DFT results

When vacancy-mediated migration of Cr in Ru1 Ti1 [#221] (substituting for Ru, as a complex with a vacant Ru site) is calculated with DFT-r2SCAN, the Bader charge of Cr (at the transition state) is -0.49 e, the magnetic moment of Cr (at the transition state) is 0 μB, the relaxation volume (at the transition state) is -0.1 Å³, the shortest Cr-Ti distance (at the transition state) is 2.47 Å and the shortest Cr-Ru distance (at the transition state) is 3.06 Å. We ran DFT-r2SCAN on Cr on Au's site in Au [Fm-3m] and found that its Bader charge of Cr is 1.04 e, its magnetic moment of Cr is 3.83 μB and its shortest Cr-Au distance is 2.88 Å. When a Cr$_{\mathrm{Ir}}$ center in Ir1 O2 [#136] is calculated with DFT-r2SCAN, the Bader charge of Cr is 1.97 e, the magnetic moment of Cr is 2.45 μB, the relaxation volume is -2.8 Å³ and the shortest Cr-O distance is 1.95 Å. When vacancy-mediated migration of Cr in N1 Ta2 [#162] (substituting for Ta, as a complex with a vacant Ta site) is calculated with DFT-r2SCAN, the Bader charge of Cr (at the transition state) is 0.51 e, the magnetic moment of Cr (at the transition state) is 1.12 μB, the relaxation volume (at the transition state) is -6.6 Å³, the shortest Cr-N distance (at the transition state) is 2.03 Å and the shortest Cr-Ta distance (at the transition state) is 2.47 Å. We ran DFT-r2SCAN on Cr diffusing interstitially in C1 Mo1 [#187] and found that its Bader charge of Cr (in the lowest state) is 0.40 e, its magnetic moment of Cr (in the lowest state) is 0 μB, its relaxation volume (in the lowest state) is 13.2 Å³, its shortest Cr-C distance (in the lowest state) is 2.14 Å and its shortest Cr-Mo distance (in the lowest state) is 2.25 Å.